Simulation summary

bare C54-TiSi2(001), O atom (bonded to 2 Si and Ti of the surface) of reacted SO2 (split into 2 × O (on Si and Ti) and S (on Si and Ti)), coverage 0.64 per nm² by RPBE ΔSCF on r2SCAN+rVV10 geometries (remark: not checked against measurements; the thin slab distorts; the surface is metastable, as it has a lower form; other products may be lower) → O 1s binding energy shift relative to O bonded to S in gas-phase SO2 (work function of the adsorbate-free surface added) -4.82 eV
a-InGaZnO (In:Ga:Zn = 1:4:1), O atom (neighbours Ga at 1.88 Å (which has 5 O), Zn at 1.95 Å (4 O), Zn at 2.00 Å (4 O), In at 2.42 Å (6 O)), quenched structure 3, no defects by LAK ΔSCF on r2SCAN geometries (remark: not checked against measurements; a learned potential made the glass) → O 1s core-level shift (CLS) from the mean O binding energy in the pristine film -0.54 eV
amorphous In-Ga-Zn oxide (In:Ga:Zn = 3:2:1), O atom (of a hydroxyl; neighbours Zn at 2.03 Å (which has 3 O), In at 2.23 Å (6 O); H at 0.985 Å; 0.98 Å from the defect) at interstitial H (charge +1; as a hydroxyl; nearest metals Zn at 2.4 Å, In at 2.6 Å, Zn at 2.8 Å, Ga at 3.2 Å and Ga at 3.4 Å) by HSE06 ΔSCF on r2SCAN geometries (remark: a learned potential made the glass; without the cell's charged background, about 0.2 eV higher per unit of positive charge) → O 1s core-level shift (CLS) from the mean O binding energy in the pristine film 0.90 eV
bare AlN(10-10) surface, O atom (in C4H10AlO; bonded to C and Al, and to Al of the surface) of reacted AlMe2(OiPr) (split into C4H10AlO (on Al and N) and CH3 (on Al)), θ = 0.59 nm⁻² by HSE06 ΔSCF on r2SCAN+rVV10 geometries (remark: not checked against measurements; other products may be lower) → BE(O 1s) − BE(O 1s of O bonded to C and Al in AlMe2(OiPr) gas) 0.41 eV
amorphous In-Zn mixed oxide with a molar In-to-Zn ratio of 1:2, O atom (neighbours Zn at 1.98 Å (which has 4 O), Zn at 2.09 Å (4 O), In at 2.10 Å (4 O), Zn at 2.13 Å (3 O); 2.38 Å from the defect) at an O vacancy with one H 2.5 Å away (charge -1; as H on metal; the missing O was bonded to 1 In and 3 Zn; the metals nearest to the vacant site are In at 1.6 Å, Zn at 1.8 Å, Zn at 1.8 Å, Zn at 2.1 Å and In at 3.4 Å) by HSE06 ΔSCF on r2SCAN geometries (remark: not checked against measurements; a learned potential made the glass; it may ionize in a larger cell; metals trap two of the electrons, and in HSE06 such forms are almost never as stable as charge +1; without the cell's charged background, about 0.2 eV higher per unit of positive charge) → O 1s core-level shift (CLS) from the mean O binding energy in the pristine film 0.07 eV
amorphous Ga-Zn mixed oxide with a molar Ga-to-Zn ratio of 2:1, O atom (neighbours Ga at 1.84 Å (which has 4 O), Ga at 1.85 Å (5 O), Zn at 2.09 Å (4 O)), quenched structure 4, no defects by LAK ΔSCF on r2SCAN geometries (remark: not checked against measurements; a learned potential made the glass) → O 1s core-level shift (CLS) from the mean O binding energy in the pristine film -0.23 eV
a-InGaZnO (In:Ga:Zn = 2:3:1), O atom (neighbours Zn at 1.91 Å (which has 3 O), In at 2.09 Å (5 O), In at 2.10 Å (6 O); 3.07 Å from the defect) at an O vacancy with one H 3.0 Å away (charge -1; as H on metal; the missing O was bonded to 2 Ga and 1 Zn; the metals nearest to the vacant site are Zn at 1.8 Å, In at 2.0 Å, In at 2.5 Å, Ga at 3.3 Å and Ga at 3.5 Å) by HSE06 ΔSCF on r2SCAN geometries (remark: not checked against measurements; a learned potential made the glass; metals trap two of the electrons, and in HSE06 such forms are almost never as stable as charge +1; includes a lasting rearrangement of the glass; without the cell's charged background, about 0.2 eV higher per unit of positive charge) → O 1s core-level shift (CLS) from the mean O binding energy in the pristine film -1.15 eV
HfO2/SiO2 gate stack on Si0.75Ge0.25(001) biaxially strained to Si, O atom (bonded to 2 Si at 1.61 to 1.64 Å with an angle of 132°; 4.2 Å from the defect's centre; 0.8 Å into the amorphous SiO2 from the Si0.75Ge0.25/SiO2 interface at the channel's upper face) at a Si vacancy with added 2 H (charge -1; spin moment 1 μB; 2.5 Å into the Si0.75Ge0.25 from the Si0.75Ge0.25/SiO2 interface at the channel's upper face) in a stack by HSE06 ΔSCF (remark: atoms' shifts narrowly missed their lab check; one small model of the interface; the alloy is an ordered stand-in; the mean of any spin-split line) → O 1s XPS peak shift on the binding-energy scale, measured from the mean position inside the defect-free amorphous SiO2 covering the top of the channel -0.75 eV
a-SiO2 on a-InGaZnO4, O atom (bonded to 1 Ga at 1.89 Å, 1 Zn at 2.07 Å and 1 In at 2.07 Å; 2.8 Å from the defect's centre; 2.5 Å into the amorphous InGaZnO4 from the interface) at an O vacancy with added N (charge -1; at the interface) in a stack by PBEsol ΔSCF on HSE06 geometries (remark: atoms' shifts narrowly missed their lab check; one small model of the interface; includes a wider rearrangement of the stack) → O 1s binding energy shift relative to the average inside the defect-free amorphous InGaZnO4 -0.65 eV, initial-state (IS) core-level shift ΔEIS of O 1s, with the mean binding energy inside the defect-free amorphous InGaZnO4 taken as zero -0.65 eV, final-state term in ΔEB(O 1s), taking the interior mean of the defect-free amorphous InGaZnO4 as zero 0.00 eV
bare hexagonal La2O3(0001), surface O atom (bonded to 4 La; 1.1 Å below the adsorbate-free surface's top heavy atom) beside reacted SiHCl3 (split into Cl2HSi (on La and O) and Cl (on La)), coverage 0.83 per nm² by HSE06 ΔSCF on r2SCAN+rVV10 geometries (remark: its lab check passed, but had no case like this; the substrate's O line converged slowly; other products may be lower; a little less sure, as it converged slowly) → O 1s BE shift from the substrate signal -0.18 eV
bare Ru(0001) surface, O atom (bonded to H and C, and to Ru of the surface) of intact adsorbed tBuOH, θ = 0.99 nm⁻² by PBEsol ΔSCF on r2SCAN+rVV10 geometries (remark: not checked against measurements) → core-level O 1s binding-energy shift (relative to O bonded to H and C in gaseous tBuOH, after adding the adsorbate-free surface's work function) -0.45 eV
amorphous In-Ga mixed oxide with a molar In-to-Ga ratio of 1:2, O atom (of those within 4 Å) whose 1s level changes most at an O vacancy holding one H (charge +1) by r2SCAN ΔSCF (remark: not checked against measurements; a learned potential made the glass; without the cell's charged background, about 0.2 eV higher per unit of positive charge; some sites aren't minima in HSE06; some sites include a lasting rearrangement of the glass) → site-averaged oxygen 1s core-electron binding energy shift (ΔCEBE) for the 11 sites bonded to 1 indium and 2 gallium atoms, relative to the oxygen mean in the defect-free film 0.23 eV